DFT results

compound, symmetry, theory, result, expt.
Sr-Th compound SrTh31, #221, DFT (r2SCAN), crystal density 11.64 g/cm^3; formation energy with respect to competing phases 45 meV per atom; atomisation energy per atom 5.75 eV per atom; DOS at E_F 1.22 per eV per atom, -
ZrO2 (zirconium oxide), #60, DFT (r2SCAN), crystal density 5.48 g/cm^3; formation energy with respect to competing phases 41 meV per atom; atomisation energy per atom 7.49 eV per atom, "ZrO2 (baddeleyite, P21/c): density 5.85 g/cm³; ZrO2 (phase not stated): cohesive energy 7.573 eV per atom (heats of formation)"
Fe3GaSi2, P-3m1, DFT (r2SCAN), crystal density 7.66 g/cm^3; formation energy with respect to competing phases 105 meV per atom; atomisation energy per atom 4.48 eV per atom; DOS at E_F 0.37 per eV per atom, -
La3Mo2N6, I4/mmm, DFT (r2SCAN), crystal density 7.19 g/cm^3; formation energy with respect to competing phases 50 meV per atom; atomisation energy per atom 5.96 eV per atom; DOS at E_F 0.38 per eV per atom, -
Hf2CoAl3, P63/mmc, DFT (r2SCAN), crystal density 8.53 g/cm^3; formation energy with respect to competing phases 0 meV per atom; atomisation energy per atom 5.23 eV per atom; DOS at E_F 0.50 per eV per atom, -
orthorhombic Nd2S3, -, DFT (r2SCAN), crystal density 5.35 g/cm^3; formation energy with respect to competing phases -54 meV per atom, "density 5.46 g/cm³ (orthorhombic, 298 K)"
BaNd2S4 (barium neodymium sulfide), #62, r²SCAN+rVV10, crystal density 4.91 g/cm^3; formation energy with respect to competing phases -25 meV per atom, "density 4.83 g/cm³ (CaFe2O4 type, X-ray density)"
PrNiGe (praseodymium nickel germanide), #109, DFT (r2SCAN), crystal density 7.35 g/cm^3; formation energy with respect to competing phases -29 meV per atom; DOS at E_F 0.75 per eV per atom, -
NaNbS2 (sodium niobium sulfide), #194, r²SCAN+rVV10, crystal density 4.23 g/cm^3; formation energy with respect to competing phases -61 meV per atom; atomisation energy per atom 4.96 eV per atom, -
Hf12Sn3TaO32, P1, r²SCAN0, crystal density 9.19 g/cm^3; formation energy with respect to competing phases 64 meV per atom, -
Er3Sb2Se, #71, DFT (r2SCAN), crystal density 8.48 g/cm^3; formation energy with respect to competing phases 0 meV per atom; DOS at E_F 0.27 per eV per atom, -
Co-Al compound Co2Al9, #14, DFT (r2SCAN), crystal density 3.71 g/cm^3; formation energy with respect to competing phases -17 meV per atom; atomisation energy per atom 4.08 eV per atom; DOS at E_F 0.23 per eV per atom, "density 3.572 g/cm³ (X-ray), cohesive energy 3.88 eV per atom (monoclinic, derived from measured formation enthalpy and elemental cohesive energies)"
MnNiSi2 (manganese nickel silicide), #4, DFT (r2SCAN), crystal density 6.26 g/cm^3; formation energy with respect to competing phases 29 meV per atom; atomisation energy per atom 4.69 eV per atom; DOS at E_F 0.18 per eV per atom, -
MnGe2Se4, #12, r²SCAN+U+rVV10, crystal density 4.83 g/cm^3; formation energy with respect to competing phases 64 meV per atom, -
beta-As2Te3, R-3m, rev-vdW-DF2, crystal density 6.26 g/cm^3; formation energy with respect to competing phases -5 meV per atom, As2Te3 (C2/m): density 6 g/cm³ (300 K)
MgP2N4, #82, r²SCAN+rVV10, crystal density 3.15 g/cm^3; formation energy with respect to competing phases -74 meV per atom; atomisation energy per atom 4.92 eV per atom, -